Hf2SnS4Se2 (space group P3m1), Bi_S defect (site 4 of 4), substituted fraction x = 1/16; r2SCAN+D3(BJ); ΔE_sub 3.68 eV
Nb6CN5 (space group P-6m2), Bi substituting for Nb (site 1 of 3), 1 in 24; r2SCAN meta-GGA; ΔE_sub 6.74 eV
ordered W0.5Mo0.5S1.75Te0.25 (space group Pm), Fe_Mo defect (next to 5 S and 1 Te), substituted fraction x = 1/4; r2SCAN+D3(BJ); ΔE_sub 2.87 eV
Mg4ScSe5 (space group I4/mmm), Cd substituting for Mg (site 2 of 2), 1 in 20; HSE06 hybrid DFT (remark: doubtful: it includes the strain energy of another functional's geometry); ΔE_sub 1.56 eV
tetragonal zircon BiVO4, Gd_Bi defect, substituted fraction x = 1/6; DFT (PBEsol); ΔE_sub -6.25 eV
PtTe2 (space group P-3m1), Ta_Pt defect, substituted fraction x = 1/9; PET-MAD-S 1.6 (machine-learned potential) (remark: doubtful: it relaxed to a cell whose proportions differ from the given one's by over 8%); ΔE_sub 0.91 eV
V4MnAl (space group P4/mmm), Nb_V defect (next to 4 Al, 1 Mn and 9 V), substituted fraction x = 1/16; vdW-DF-cx (remark: doubtful: it includes the strain energy of another functional's geometry); ΔE_sub 0.30 eV
KYIn2Cl6 (space group R3), Zr_Y defect, substituted fraction x = 1/4; HSE06 hybrid DFT (remark: doubtful: it includes the strain energy of another functional's geometry); ΔE_sub 2.77 eV
CaAu2Zn2Ga2 (space group R-3m), Ag_Zn defect, substituted fraction x = 1/8; DFT-LDA (remark: doubtful: it includes the strain energy of another functional's geometry); ΔE_sub -0.05 eV
IrCu2 (space group P-3m1), Ag_Cu defect, substituted fraction x = 1/18; SevenNet-0 (machine-learned potential); ΔE_sub 0.53 eV
DyCu4In (space group F-43m), Ag_In defect, substituted fraction x = 1/4; r2SCAN meta-GGA (remark: doubtful: the cells may be in different spin or electronic states, so their differences needn't come from the stated change); ΔE_sub -0.91 eV
scheelite CaWO4, Sn_Ca defect, substituted fraction x = 1/8; WC (remark: doubtful: it includes the strain energy of another functional's geometry); ΔE_sub 5.18 eV
AgSnBi (space group F-43m), Mg_Ag defect, substituted fraction x = 1/8; TM (remark: doubtful: it includes the strain energy of another functional's geometry); ΔE_sub -0.30 eV
BaAg2SnSe3Te (space group P1), In substituting for Sn, 1 in 4; r2SCAN+rVV10 (remark: doubtful: it includes the strain energy of another functional's geometry); ΔE_sub -0.35 eV
WAl5 (space group P6322), Re_W defect, substituted fraction x = 1/6; LAK (remark: doubtful: it includes the strain energy of another functional's geometry); ΔE_sub -0.49 eV
LaCu4In (space group F-43m), K_La defect, substituted fraction x = 1/4; rVV10 (remark: doubtful: it includes the strain energy of another functional's geometry); ΔE_sub 2.19 eV